Calculated properties

cubic NiMoNb$_2$ in Fm$\bar{3}$m, no. 225
functional: HSE06
frequency of the lowest Γ-point optical mode (negative values denote imaginary frequencies): 151.5 cm⁻¹

tetragonal ordered Y$_4$FeIn$_{0.5}$Ga$_{2.5}$ in I4/mmm, no. 139
functional: PBEsol
frequency of the lowest Γ-point optical mode (negative values denote imaginary frequencies): 53.58 cm⁻¹

cubic SnCdLi$_2$ in F$\bar{4}$3m, no. 216
functional: LDA
frequency of the lowest Γ-point optical mode (negative values denote imaginary frequencies): 134.8 cm⁻¹

orthorhombic NbBiO$_4$ in Cmc2$_1$, no. 36
functional: MACE-MPA-0 (machine-learned potential)
frequency of the lowest Γ-point optical mode (negative values denote imaginary frequencies): -85.33 cm⁻¹

tetragonal ordered KTa$_{0.5}$Nb$_{0.5}$O$_3$ in P4/mmm, no. 123
functional: r2SCAN
frequency of the lowest Γ-point optical mode (negative values denote imaginary frequencies): -193.1 cm⁻¹
mean electronic dielectric constant ε$_∞$: 5.317
orientationally averaged refractive index in the long-wavelength limit: 2.306
optical birefringence (extraordinary minus ordinary): -0.004
measured: KTa0.5Nb0.5O3 (alloy): refractive index = 2.275 (film, at 488 nm)

monoclinic C$_{16}$H$_6$S$_6$ in C2/c, no. 15, at 6 GPa
functional: rVV10
frequency of the lowest Γ-point optical mode (negative values denote imaginary frequencies): 41.27 cm⁻¹

rhombohedral NiGe$_3$S$_2$Te$_2$ in R$\bar{3}$m, no. 166
functional: MACE-MPA-0 (machine-learned potential)
frequency of the lowest Γ-point optical mode (negative values denote imaginary frequencies): -70.20 cm⁻¹

hexagonal NiFeAs in P$\bar{6}$2m, no. 189
functional: SevenNet-0 (machine-learned potential)
frequency of the lowest Γ-point optical mode (negative values denote imaginary frequencies): -28.44 cm⁻¹

cubic Ta$_3$Pb$_4$NaO$_{12}$ in Im$\bar{3}$m, no. 229
functional: MACE-MPA-0 (machine-learned potential)
frequency of the lowest Γ-point optical mode (negative values denote imaginary frequencies): -206.9 cm⁻¹

triclinic UBa$_2$Na$_2$O$_2$S$_4$ in P$\bar{1}$, no. 2
functional: r2SCAN
frequency of the lowest Γ-point optical mode (negative values denote imaginary frequencies): 64.54 cm⁻¹
mean electronic dielectric constant ε$_∞$: 4.710
orientationally averaged refractive index in the long-wavelength limit: 2.170

InYS2 in Cmme
functional: PET-MAD-S 1.6 (machine-learned potential)
frequency of the lowest Γ-point optical mode (negative values denote imaginary frequencies): -44.97 cm⁻¹

monoclinic La$_2$SiO$_5$ in C2/c, no. 15
functional: PBEsol
frequency of the lowest Γ-point optical mode (negative values denote imaginary frequencies): 50.95 cm⁻¹
mean electronic dielectric constant ε$_∞$: 3.595
orientationally averaged refractive index in the long-wavelength limit: 1.896
measured: La2SiO5 (P21/c): refractive index = 1.875 (at 589 nm, greatest principal value)

triclinic C$_{13}$H$_{16}$Ru in P$\bar{1}$, no. 2
functional: rVV10
frequency of the lowest Γ-point optical mode (negative values denote imaginary frequencies): 35.49 cm⁻¹

rhombohedral AlBN$_2$ in R3m, no. 160, on the lattice of GaBN2
functional: PET-OMAD-S (machine-learned potential)
frequency of the lowest Γ-point optical mode (negative values denote imaginary frequencies): 300.9 cm⁻¹

orthorhombic CrCuIn$_2$S$_4$ in Amm2, no. 38
functional: MACE-MPA-0 (machine-learned potential)
frequency of the lowest Γ-point optical mode (negative values denote imaginary frequencies): 41.32 cm⁻¹

Sr2SnPtO6 in Fm-3m
functional: PET-OMAD-S (machine-learned potential)
frequency of the lowest Γ-point optical mode (negative values denote imaginary frequencies): -216.3 cm⁻¹

tetragonal Ga$_2$CuTe$_4$ in P$\bar{4}$2m, no. 111
functional: PBEsol
frequency of the lowest Γ-point optical mode (negative values denote imaginary frequencies): 55.61 cm⁻¹

Ru2NiSn in P4/mmm
functional: HISS
frequency of the lowest Γ-point optical mode (negative values denote imaginary frequencies): 96.08 cm⁻¹

CrTa4NbSi6 in P2/m
functional: PET-OMat-S (machine-learned potential)
frequency of the lowest Γ-point optical mode (negative values denote imaginary frequencies): -91.87 cm⁻¹

monoclinic C$_2$H$_5$N$_7$O$_4$ in P2$_1$/c, no. 14
functional: r2SCAN+D3(BJ)
frequency of the lowest Γ-point optical mode (negative values denote imaginary frequencies): 44.91 cm⁻¹

tetragonal AlCo$_3$Ta$_2$ in P4/mmm, no. 123
functional: PET-OMat-S (machine-learned potential)
frequency of the lowest Γ-point optical mode (negative values denote imaginary frequencies): 78.83 cm⁻¹

trigonal In$_6$P$_3$BiSb$_2$ in P3m1, no. 156
functional: PET-MAD-S 1.6 (machine-learned potential)
frequency of the lowest Γ-point optical mode (negative values denote imaginary frequencies): 23.55 cm⁻¹

AgSbO2 in R-3m
functional: SevenNet-l3i5 (machine-learned potential)
frequency of the lowest Γ-point optical mode (negative values denote imaginary frequencies): -137.8 cm⁻¹

orthorhombic Fe$_3$MnB$_4$ in Pmm2, no. 25
functional: r2SCAN
remark: doubtful
frequency of the lowest Γ-point optical mode (negative values denote imaginary frequencies): 184.8 cm⁻¹